DFT results

formula & symmetry & system & theory & remark & result \\
\hline
Sc-substituted polar orthorhombic ZrO$_{2}$ with Sc on 6.25% of cation sites and 1.56% of the O sites vacant to compensate it & - & lattice-matched to the polar phase's (001) plane under -2% biaxial strain, own minimum-energy orientation, cation disorder from a single Zr$_{30}$Sc$_{2}$O$_{63}$ SQS & DFT-r2SCAN & not checked against measurements & shortest cell edge in the pseudocubic setting 4.969 Å; intermediate pseudocubic lattice parameter 5.171 Å; longest edge of the pseudocubic cell 5.299 Å \\
YPt$_{2}$Si & No. 62 & structure relaxed with r2SCAN, axes chosen so that a > b > c & r2SCAN + Boltzmann transport with a constant mean free path & this method missed its lab check & apparent carrier concentration from the magnitude of the mean Hall coefficient at 295 K 1.25 ×10²² cm⁻³; carrier Hall mobility normalised to a mean free path of 1 nm at 295 K 2.08 cm2/V·s \\
gaseous Mg(O2CH)2 & - & name: bis(formato)magnesium & binary-encounter-Bethe (BEB) theory on Hartree-Fock orbitals with an ωB97M-V threshold & not checked against measurements & total electron-impact ionization cross section at 12 eV 0.0206 Å²; total electron-impact ionization cross section at 15 eV 0.521 Å²; total electron-impact ionization cross section at 20 eV 2.13 Å²; total electron-impact ionization cross section at 30 eV 5.41 Å²; total electron-impact ionization cross section at 50 eV 8.73 Å²; total electron-impact ionization cross section at 70 eV 9.94 Å² \\
otherwise Cl-covered Si(001)-2×1 & - & reaction H* + H* → H2(g) (recombinative desorption) at the two atoms of one dimer (Ge-H and Ge-H), 2.36 nm² cell & ωB97M-V//r2SCAN+rVV10 & not checked against measurements & net reaction energy to the desorbed, separated products 1.70 eV; ΔE$_{rxn}$ (adsorbed products, before desorption) 1.53 eV; ΔE$_{des}$ of the gaseous product 0.17 eV \\
a-InGaZnO$_{4}$ obtained at a quenching rate of 3 K ps⁻¹ & - & O atom (bonded to 2 In, 1 Ga and 1 Zn at 1.88 to 2.32 Å), pristine, quenched model 5 & LAK on r2SCAN geometries & such values missed their lab check; a learned potential made the glass; the sign means little, as η is near 1 & ¹⁷O quadrupolar coupling constant C_Q -3.39 MHz \\
amorphous HfO$_{2}$ with 6.7×10¹⁴ F atoms/cm² & - & reaction Hf* + 4 F* + 2 SiCl4(g) → Hf vacancy + HfF2Cl2(g) + 2 SiFCl3(g) at a top Hf atom (originally bonded to 5 F and 1 O), periodic surface cell, 1.19 nm² in area & HSE06-D3(BJ)//r2SCAN+rVV10 & r2SCAN+rVV10 missed its lab check on which materials etch; one patch of a glass that a learned potential made; the surface is metastable, as it has a lower form & ΔE$_{rxn}$ per atom removed (overall reaction) 3.36 eV \\
gaseous ClO & - & name: chlorine monoxide & r2SCAN-D4//ωB97X-D3(BJ) & not checked against measurements & first vertical ionization energy 10.79 eV; VEA 1.89 eV; VDE of the anion 2.16 eV \\
Rh & Fm-3m & He trapped at a vacancy, He next to 12 Rh, including the vacancy's formation, He taken from He gas & PBEsol on rescaled r2SCAN geometries & not checked against measurements & heat of solution without zero-point correction 3.66 eV; energy of solution corrected for zero-point vibrations using r2SCAN frequencies 3.74 eV \\
3C-silicon carbide & No. 216 & carbon-site silver, N$_{defect}$ = 1e20 cm^-3, charge state +3, free-carrier scattering omitted & PBEsol (partly with r2SCAN force constants) + T-matrix and Boltzmann transport & the same calculation in r2SCAN missed its lab check on dopants that give free carriers; the defect's scattering is probably a little low; from a small supercell, whose images affect the defect strongly & mean defect scattering rate of 2 THz phonons 570 ns⁻¹; mean defect scattering rate of 3 THz phonons 10 ns⁻¹; mean defect scattering rate of 4 THz phonons 12 ns⁻¹; mean defect scattering rate of 6 THz phonons 40 ns⁻¹; mean defect scattering rate of 8 THz phonons 130 ns⁻¹; mean defect scattering rate of 12 THz phonons 150 ns⁻¹ \\
interface-adjacent O vacancy for o-Hf$_{0.5}$Zr$_{0.5}$O$_{2}$(100) on a-SiO$_{2}$ & - & 0.7 Å into the orthorhombic Hf0.5Zr0.5O2 from interface 1, total charge 0, reaction: the O vacancy + H2 → 2 H on its cations & RPBE & one path at one site in one model; the start was held apart, and is no minimum; the H2 is bound to the site; a doubtful saddle; no saddle lies above both ends; more than one step, with one saddle converged; not checked against measurements & forward activation energy 0.00 eV \\
beta-gallia & - & oxygen-site nitrogen, O site with 3 Ga ligands, mean bond length 1.87 Å, net spin moment 1 μB when the charge is +2 and 0 μB when it is +1, metastable geometry at charge +2 & DFT-HSE06 & one charge would lose its carrier to a band; such energies were too low in their lab check & vertical emission energy for recombination of a conduction band electron with the defect in charge state +2 2.92 eV \\
the gas-phase reaction ZrCl3(OEt) → ZrCl3 + OEt & - & - & a collision-limit estimate on PBE0-D3(BJ) & not checked against measurements & log₁₀ of the upper-bound high-pressure-limit rate coefficient in s⁻¹ at 200 °C -32.6; log₁₀ of the upper-bound high-pressure-limit rate coefficient in s⁻¹ at 300 °C -23.6; log₁₀ of the upper-bound high-pressure-limit rate coefficient in s⁻¹ at 400 °C -17.2 \\